Simulation summary

BiNaCs2Br6 (No. 225)
functional: DD-RSH-CAM with spin-orbit coupling
calculated energy by which the lowest direct gap exceeds the band gap with the DD-RSH-CAM functional: 0.31 eV

ZnAlPSe (Pmn21)
functional: DD-RSH-CAM with spin-orbit coupling
calculated energy by which the lowest direct gap exceeds the band gap with the DD-RSH-CAM functional: 0.00 eV

matlockite (PbClF) (P4/nmm)
functional: DD-RSH-CAM with spin-orbit coupling
calculated energy by which the lowest direct gap exceeds the band gap with the DD-RSH-CAM functional: 0.12 eV

Sr2RaSeBr4 (No. 140)
functional: DD-RSH-CAM with spin-orbit coupling
calculated energy by which the lowest direct gap exceeds the band gap with the DD-RSH-CAM functional: 0.09 eV

Al2CuLiSe4 (No. 7)
functional: DD-RSH-CAM with spin-orbit coupling
calculated energy by which the lowest direct gap exceeds the band gap with the DD-RSH-CAM functional: 0.00 eV

NaGeB3 (No. 166)
functional: DD-RSH-CAM with spin-orbit coupling
calculated energy by which the lowest direct gap exceeds the band gap with the DD-RSH-CAM functional: 0.34 eV

Tl4BrCl3 (No. 229)
functional: DD-RSH-CAM with spin-orbit coupling
calculated energy by which the lowest direct gap exceeds the band gap with the DD-RSH-CAM functional: 0.00 eV

BeCl2 (No. 217)
functional: DD-RSH-CAM
calculated energy by which the lowest direct gap exceeds the band gap with the DD-RSH-CAM functional: 0.03 eV

TlCl3 (No. 176)
functional: DD-RSH-CAM with spin-orbit coupling
calculated energy by which the lowest direct gap exceeds the band gap with the DD-RSH-CAM functional: 0.07 eV

Rb2SbBrCl4 (No. 1)
functional: DD-RSH-CAM with spin-orbit coupling
calculated energy by which the lowest direct gap exceeds the band gap with the DD-RSH-CAM functional: 0.13 eV

BaGaSiH (P3m1)
functional: DD-RSH-CAM with spin-orbit coupling
calculated energy by which the lowest direct gap exceeds the band gap with the DD-RSH-CAM functional: 0.55 eV

LiBH4 (Ama2)
functional: DD-RSH-CAM
calculated energy by which the lowest direct gap exceeds the band gap with the DD-RSH-CAM functional: 0.86 eV

TlNa3Cl4 (No. 221)
functional: DD-RSH-CAM with spin-orbit coupling
calculated energy by which the lowest direct gap exceeds the band gap with the DD-RSH-CAM functional: 0.00 eV

SrRbBr3 (No. 63)
functional: DD-RSH-CAM with spin-orbit coupling
calculated energy by which the lowest direct gap exceeds the band gap with the DD-RSH-CAM functional: 0.00 eV

BeCN2 (Pna21)
functional: DD-RSH-CAM
calculated energy by which the lowest direct gap exceeds the band gap with the DD-RSH-CAM functional: 0.29 eV

AcNaFr2Cl6 (No. 225)
functional: DD-RSH-CAM with spin-orbit coupling
calculated energy by which the lowest direct gap exceeds the band gap with the DD-RSH-CAM functional: 0.00 eV